* clean monoclinic HfO₂(1̄11) slab, O atom (bonded to H and O, and to Hf of the surface; donating an H bond to O) of intact adsorbed H2O2, adsorbate coverage of 0.76 per nm²: r2SCAN+rVV10 (remark: at best metastable, as a reacted form is lower) r(O-H) 1.11 angstrom, interatomic distance between bonded O atoms 1.45 angstrom, r(O_ads–Hf_surf) 2.22 angstrom, hydrogen-bond distance from the donated H to the O acceptor 1.37 angstrom, height z (z = 0 at the top heavy atom of the adsorbate-free surface) 0.7 angstrom